Computed values

Compound  Symmetry  System  Method  Remark  Result
monoclinic PbHgSSe  P2/m  -  rSCAN  -  electronic density of states near the Fermi level (within about 0.2 eV) 0.208 states/eV per atom
tetragonal CSe2  P42/mnm  P = 1.5 GPa  r2SCAN+rVV10  without LO-TO splitting  highest Γ-point phonon frequency 1297 1/cm